| Formula | Space group | Case | Method | Remark | ¹⁷O principal hyperfine coupling constant (smallest in magnitude) [MHz] | ¹⁷O principal hyperfine coupling constant (middle by magnitude) [MHz] | ¹⁷O principal hyperfine coupling constant (largest in magnitude) [MHz] | Core correction A_1c to the ¹⁷O Fermi-contact hyperfine coupling [MHz] |
|---|---|---|---|---|---|---|---|---|
| monoclinic HfO2 | P21/c | Mg on Hf's site, charge -1, spin 1/2, about C1 symmetry, nucleus: O with 2 Hf at 2.16 to 2.23 Å and 1 Mg at 2.17 Å, with the most spin | HSE06 hybrid DFT | this charge is never the stable one | 82.3 | 83.0 | -298 | 108 |